Computed values

ωB97M-V//ωB97X-D3(BJ) predicts that the gas-phase ion-pair formation e⁻ + InCl2(hfac) → InCl(hfac)⁺ + Cl⁻ + e⁻ (hfac: hexafluoroacetylacetonato) (remark: not checked against measurements) has a thermodynamic threshold (T = 0 K) of 7.98 eV.
ωB97X-D3(BJ) predicts that the reactant complex of the gas-phase insertion MoCp2Cl2 + SiCl2 → Mo(SiCl3)Cp2Cl (singlet state) has a length of the Mo–Cl bond that is cleaved in the reaction of 2.49 angstrom, a MBO(Mo–Cl) for the bond broken during the reaction of 0.68, a Mo-Si internuclear distance for the bond formed in going from reactants to products of 4.26 angstrom, a Mo–Si Mayer BO (bond made in the reaction) of 0.03, a Si-Cl internuclear distance for the bond formed in going from reactants to products of 2.37 angstrom and a Si–Cl Mayer BO (bond made in the reaction) of 0.63.
DFT (PBEsol) gives polar orthorhombic Hf0.5Zr0.5O2 (space group Pca2_1) with 6.25% of the cations replaced by Y and 6.25% by Ta (uniform switching through the tetragonal structure, (001) film, ε_biax = 0%, one quasirandom Hf14Zr14Y2Ta2O64 cell) (remark: not checked against measurements) an energy barrier for polarization reversal of 53.7 meV per formula unit, a total energy change on polarization reversal with the dopant configuration frozen of -4.0 meV per formula unit and a spontaneous polarization Ps (half the switched charge along c) of 53.5 μC/cm2.
DFT (r2SCAN) gives an extra N atom in amorphous W2C (in one cell, at the highest saddle of the easiest endless path, with nearby atoms W 1.88, W 1.96, W 2.15, W 2.16 Å away) (remark: a learned potential made the glass) a partial charge on nitrogen from Bader analysis of -1.43 e, an est. partial vol. of N of 8.3 Å3 and a largest displacement of any host atom (here W) of 0.32 angstrom.